First-principles data

a-InGaZnO4 model prepared by cooling at 3 K/ps, O atom (bonded to 2 In and 1 Zn; 2.15 Å from the defect) at interstitial H (charge +1; as a hydroxyl; nearest metals Zn at 2.4 Å, Zn at 2.5 Å, In at 2.6 Å, In at 2.8 Å and Ga at 3.3 Å)
functional: HSE06 on r2SCAN geometries
remark: such values missed their lab check; a learned potential made the glass
nuclear quadrupole coupling constant C_Q of ¹⁷O: 6.24 MHz